{"formula": "GeSiO4", "sg": "P-421m", "case": "(001)-oriented surface, 11.2 Å film", "xc": "r2SCAN+D3(BJ)", "electron affinity [eV]": 5.0}
{"formula": "In2Al3Sb5", "sg": "I-4m2", "case": "(100)-oriented surface, 8.9 Å film", "xc": "HISS", "electron affinity [eV]": 3.9}
{"formula": "Al2CS", "sg": "I-42d", "case": "(110)-oriented surface, 7.1 Å film", "xc": "WC", "electron affinity [eV]": 3.7}
{"formula": "K2SrZn2S4", "sg": "C2/m", "case": "(010)-oriented surface, 8.0 Å film", "xc": "hybrid DFT (HSE06)", "electron affinity [eV]": 2.5}
{"formula": "Rb2CdF2Cl2", "sg": "I4/mmm", "case": "(100)-oriented surface, 9.1 Å film", "xc": "HISS", "electron affinity [eV]": 1.7}
{"formula": "CsRbTe3", "sg": "Cmc21", "case": "(110)-oriented surface, 6.8 Å film", "xc": "DFT (PBEsol)", "electron affinity [eV]": 2.9}
{"formula": "Rb2CdFCl3", "sg": "Immm", "case": "(100)-oriented surface, 11.1 Å film", "xc": "DFT (r2SCAN)", "electron affinity [eV]": 2.3}
{"formula": "Lu2MoO6", "sg": "I-42m", "case": "(101)-oriented surface, 7.7 Å film", "xc": "HISS", "electron affinity [eV]": 2.6}
{"formula": "Pt2SSe3", "case": "sheet", "xc": "EV93", "remark": "doubtful", "electron affinity [eV]": 4.1}
{"formula": "YAlO3", "case": "slab model of the (010) surface, about 11 Å thick (on the ordered crystal's own axes), with Se for the outermost O", "xc": "DFT (PBEsol)", "electron affinity [eV]": 4.5}
{"formula": "AmOCl", "sg": "P4/nmm", "case": "(100)-oriented surface, 3.9 Å film", "xc": "HSEsol", "remark": "doubtful", "electron affinity [eV]": 3.7}
{"formula": "CsCuF3", "sg": "P4/mbm", "case": "(100) surface, 12.9 Å film", "xc": "hybrid DFT (HSE06)", "remark": "doubtful: this k-mesh is coarse for a metal", "electron affinity [eV]": 4.2}
{"formula": "Sr2SnO4", "sg": "Cmce", "case": "(110)-oriented surface, 7.8 Å film", "xc": "r2SCAN+D3(BJ)", "electron affinity [eV]": 2.2}
{"formula": "TaMoReSe6", "case": "2D sheet", "xc": "r2SCAN+D3(BJ)", "electron affinity [eV]": 4.2}
{"formula": "K2Na2ThO4", "sg": "C2/m", "case": "(001)-oriented surface, 14.2 Å film", "xc": "DFT (PBEsol)", "electron affinity [eV]": 1.0}
{"formula": "Zr2Se3Te", "sg": "Cm", "case": "2D sheet, 1 layer", "xc": "HSE06+D3", "electron affinity [eV]": 5.0}